Simulation summary

mullite-type Bi₂Ga₄O₉ by r²SCAN → formation energy per atom -1.8 eV/atom
FeGa [Pmna, no. 53] by r²SCAN → formation energy per atom 0.0 eV/atom
Ba4Fe3Ti(SO4)8 [P-1] by r2SCAN+U → formation energy per atom -2.1 eV/atom
BaAu₂O₄ [Pnma, no. 62] by r²SCAN → formation energy per atom -1.1 eV/atom
8H-carborundum [P6₃mc, no. 186] by r²SCAN → formation energy per atom -0.3 eV/atom; vs experimental value: SiC (phase not stated): formation enthalpy -65.3 kJ/mol, or -0.338 eV/atom (298 K, marked uncertain)
monoclinic lanthanum orthotantalate by r²SCAN → formation energy per atom -3.4 eV/atom
Mg₂SnSe₃ [C2/c, no. 15] by r²SCAN → formation energy per atom -1.1 eV/atom
LiMn2(PO4)2·2H2O [P1] by r2SCAN+U → formation energy per atom -2.0 eV/atom
TiTaReAg [P4/nmm, no. 129] by r²SCAN → formation energy per atom -0.3 eV/atom
Li₄Cu₂SbAsS₈ [Cm, no. 8] by r²SCAN → formation energy per atom -0.7 eV/atom
IrPd₂Pb₆ [I4/mcm, no. 140] by r²SCAN → formation energy per atom -0.1 eV/atom
In14WN16 [Pmn21] by r²SCAN → formation energy per atom -0.1 eV/atom
ZnBe₄Se₅ [I4̄, no. 82] by r²SCAN → formation energy per atom -0.9 eV/atom
C15 TiFe₂ [Fd3̄m, no. 227] by r²SCAN → formation energy per atom -0.2 eV/atom; vs experimental value: TiFe2 (P63/mmc): formation enthalpy -87.446 kJ/mol (298 K)
YAgBr₂Cl₂ [Cmmm, no. 65] by HSEsol → formation energy per atom -1.7 eV/atom
PdBe4Zn [Pmma] by r²SCAN → formation energy per atom -0.3 eV/atom